Simulation summary

In-Ga-Zn oxide (amorphous, 5:1:6 metal atomic ratio), O atom (bonded to 1 In, 1 Ga and 2 Zn; 3.86 Å from the defect) at an O vacancy (charge +2; the missing O was bonded to 2 In and 2 Zn; nearest metals In at 2.2 Å, Zn at 2.2 Å, Zn at 2.2 Å, In at 2.3 Å and Zn at 3.6 Å) | HSE06 on r2SCAN geometries (remark: such values missed their lab check; a learned potential made the glass; includes a lasting rearrangement of the glass) | quadrupole coupling C_Q of ¹⁷O 3.14 MHz
amorphous InGaZnO4, O atom (bonded to 1 In, 1 Ga and 1 Zn; 3.96 Å from the defect) at interstitial H (charge -1; as H on metal; nearest metals Zn at 1.7 Å, Zn at 1.8 Å, Ga at 3.0 Å, Ga at 3.0 Å and Zn at 3.2 Å) | LAK on r2SCAN geometries (remark: such values missed their lab check; a learned potential made the glass; usually not the lowest form at this charge) | quadrupole coupling C_Q of ¹⁷O 3.08 MHz
In-Ga-Zn oxide (amorphous, 2:1:1 metal atomic ratio), O atom (bonded to 3 In at 2.06 to 2.15 Å), defect-free, quenched sample 4 | HSE06 on r2SCAN geometries (remark: such values missed their lab check; a learned potential made the glass) | quadrupole coupling C_Q of ¹⁷O 5.77 MHz
In-Ga-Zn oxide (amorphous, 2:2:1 metal atomic ratio), O atom (bonded to 1 In and 2 Ga at 1.85 to 2.21 Å), defect-free, quenched sample 2 | r2SCAN with semicore states (remark: such values missed their lab check; a learned potential made the glass) | quadrupole coupling C_Q of ¹⁷O 5.16 MHz
amorphous oxide of In and Ga in the atomic ratio 3:1, O atom (bonded to 3 In; 3.08 Å from the defect) at an O vacancy (charge +2; the missing O was bonded to 1 In and 2 Ga; nearest metals Ga at 2.0 Å, Ga at 2.1 Å, In at 2.2 Å, Ga at 3.2 Å and In at 3.2 Å) | r2SCAN (remark: such values missed their lab check; a learned potential made the glass) | quadrupole coupling C_Q of ¹⁷O 3.89 MHz | field-gradient asymmetry η 0.50
amorphous In-Ga oxide (In:Ga = 1:1), O atom (bonded to 1 In and 2 Ga; 3.20 Å from the defect) at an O vacancy (charge 0; the missing O was bonded to 1 In and 2 Ga; nearest metals Ga at 1.6 Å, In at 2.2 Å, Ga at 3.1 Å, Ga at 3.7 Å and In at 3.8 Å) | r2SCAN (remark: such values missed their lab check; a learned potential made the glass) | quadrupole coupling C_Q of ¹⁷O -5.45 MHz | field-gradient asymmetry η 0.86
amorphous oxide of In and Zn in the atomic ratio 1:3, O atom (bonded to 4 Zn; 3.81 Å from the defect) at an O vacancy holding one H (charge +1; as H on metal; the missing O was bonded to 1 In and 3 Zn; nearest metals Zn at 1.9 Å, In at 2.1 Å, Zn at 2.3 Å, Zn at 2.8 Å and Zn at 3.2 Å) | LAK on r2SCAN geometries (remark: such values missed their lab check; a learned potential made the glass) | quadrupole coupling C_Q of ¹⁷O 1.30 MHz
amorphous In-Ga-Zn oxide (In:Ga:Zn = 5:1:3), O atom (neighbours Zn at 2.08 Å (which has 4 O), In at 2.14 Å (5 O), In at 2.15 Å (5 O), In at 2.28 Å (6 O); 2.69 Å from the defect) at an O vacancy (charge 0; the missing O was bonded to 2 In and 2 Zn; nearest metals In at 1.4 Å, Zn at 1.8 Å, Zn at 2.6 Å, In at 2.6 Å and Zn at 3.1 Å) | HSE06 on r2SCAN geometries (remark: such values missed their lab check; a learned potential made the glass) | quadrupole coupling C_Q of ¹⁷O -2.99 MHz | field-gradient asymmetry η 0.82
amorphous In-Ga-Zn oxide (In:Ga:Zn = 1:1:2), O atom (bonded to 2 In and 2 Zn; 3.08 Å from the defect) at an O vacancy holding one H (charge +1; as H on metal; the missing O was bonded to 1 In and 2 Zn; nearest metals Zn at 1.8 Å, Zn at 1.9 Å, In at 2.8 Å, Zn at 2.8 Å and Zn at 3.3 Å) | HSE06 on r2SCAN geometries (remark: such values missed their lab check; a learned potential made the glass; the sign means little, as η is near 1) | quadrupole coupling C_Q of ¹⁷O 2.29 MHz
amorphous In-Ga-Zn oxide (In:Ga:Zn = 3:1:2), O atom (bonded to 1 In, 1 Ga and 1 Zn; 3.12 Å from the defect) at interstitial H (charge +1; as a hydroxyl; nearest metals Zn at 2.5 Å, In at 2.5 Å, Zn at 2.7 Å, In at 2.8 Å and Ga at 3.5 Å) | HSE06 on r2SCAN geometries (remark: such values missed their lab check; a learned potential made the glass; includes a lasting rearrangement of the glass; the sign means little, as η is near 1) | quadrupole coupling C_Q of ¹⁷O -4.43 MHz
In-Ga-Zn oxide (amorphous, 1:2:1 metal atomic ratio), O atom (bonded to 2 In, 1 Ga and 1 Zn; to 1 In, 1 Ga and 1 Zn without the defect; 2.42 Å from the defect) at an O vacancy holding two H (charge +2; as one H on metal and a hydroxyl; the missing O was bonded to 1 In, 2 Ga and 1 Zn; nearest metals Zn at 1.8 Å, In at 2.0 Å, Ga at 2.4 Å, Ga at 2.8 Å and Ga at 3.2 Å) | HSE06 on r2SCAN geometries (remark: such values missed their lab check; a learned potential made the glass; includes a lasting rearrangement of the glass) | quadrupole coupling C_Q of ¹⁷O -2.72 MHz
amorphous In2O3, O atom (bonded to 4 In at 2.14 to 2.51 Å), defect-free, quenched sample 2 | HSE06 on r2SCAN geometries (remark: such values missed their lab check; a learned potential made the glass) | quadrupole coupling C_Q of ¹⁷O 3.20 MHz
amorphous Ga2O3, O atom (bonded to 4 Ga at 2.00 to 2.05 Å), defect-free, quenched sample 4 | r2SCAN (remark: such values missed their lab check; a learned potential made the glass) | quadrupole coupling C_Q of ¹⁷O -1.13 MHz | field-gradient asymmetry η 0.68
In-Ga-Zn oxide (amorphous, 1:1:4 metal atomic ratio), O atom (bonded to 1 In, 1 Ga and 2 Zn; 2.92 Å from the defect) at an O vacancy holding one H (charge +1; as H on metal; the missing O was bonded to 1 Ga and 2 Zn; nearest metals Ga at 1.7 Å, Zn at 1.9 Å, Zn at 2.9 Å, Ga at 3.4 Å and Zn at 3.4 Å) | LAK on r2SCAN geometries (remark: such values missed their lab check; a learned potential made the glass) | quadrupole coupling C_Q of ¹⁷O 3.48 MHz
amorphous In-Zn oxide (In:Zn = 1:1), O atom (bonded to 4 In; 3.98 Å from the defect) at an O vacancy (charge +2; the missing O was bonded to 3 In; nearest metals In at 1.9 Å, In at 2.1 Å, In at 2.6 Å, Zn at 2.9 Å and Zn at 3.3 Å) | LAK on r2SCAN geometries (remark: such values missed their lab check; a learned potential made the glass) | quadrupole coupling C_Q of ¹⁷O 1.54 MHz
amorphous In-Ga-Zn oxide (In:Ga:Zn = 4:2:3), O atom (bonded to 1 In, 1 Ga and 1 Zn; 3.19 Å from the defect) at an O vacancy holding one H (charge +1; as H on metal; the missing O was bonded to 2 In and 1 Zn; nearest metals In at 2.0 Å, Zn at 2.1 Å, In at 2.1 Å, Ga at 3.5 Å and In at 3.5 Å) | r2SCAN (remark: such values missed their lab check; a learned potential made the glass) | quadrupole coupling C_Q of ¹⁷O 4.17 MHz | field-gradient asymmetry η 0.85